aqueous cleavage of the Si-O bond of SiF-O at a bridgehead of the cage Si(OSiH2O)3SiH (a cluster model of SiO2) by HF with H3O⁺, 3 further explicit waters, etchant at 1 mol/L, its parts already together, associative path; ωB97M-V/C-PCM//B3LYP-D4 (remark: this method missed its lab check); ΔG‡ at 25 °C (maximum rise in G from the reactants or any prior minimum): 88.5 kJ mol⁻¹; per-bond log10 TST rate (rate in s⁻¹) for 1 M preassociated etchant at T = 25 °C: -2.7
amorphous SiO2 surface with 4.1 OH groups per nm², band of the Si-O stretch of O bonded to Hf and Si (mixed with the Si-O stretch of OH bonded to Si; antisymmetric Hf-O stretch of O bonded to Hf and Si; the lower in wavenumber of 2 such; one mode per cell) at the reacting site after the step O-H* + O-HfBr3* → (O)2HfBr2* + HBr (earlier: HfBr4 binds at O-H and loses Br as HBr), 1.5 nm² cell; DFT (PBEsol) (remark: not checked against measurements; one small patch, and a learned potential made the glass; the product may have lower forms); per-cell infrared absorption intensity for light polarized normal to the surface: 1.6 km/mol
Si–Si backbond rupture by NH2O⁻ in an aqueous medium at a Si(100) site modeled as Si(OH)2-Si on an edge of a Si10 cage with H termination, 3 further explicit waters, etchant at 1 mol/L, associative path; ωB97M-V/C-PCM//B3LYP-D4 (remark: this method missed its lab check); ΔG‡ at 25 °C (maximum rise in G from the reactants or any prior minimum): 42.8 kJ mol⁻¹; log10 of the per-bond transition state theory rate in s⁻¹ at 25 °C in 1 M etchant: 5.3
dissociation of adsorbed CH3OH into adsorbed CH2OH and H on F-precovered Ru(0001) (11.8 F atoms per nm²), 1.02 nm² cell; harmonic transition-state theory on RPBE//rev-vdW-DF2 (remark: the barrier may be too high, as the path starts above the reactants' lowest state); log₁₀ of the forward rate constant k_f (s⁻¹) at 200 °C: -4.1; log₁₀ of the forward rate constant k_f (s⁻¹) at 300 °C: -1.3; log₁₀ of the forward rate constant k_f (s⁻¹) at 400 °C: 0.8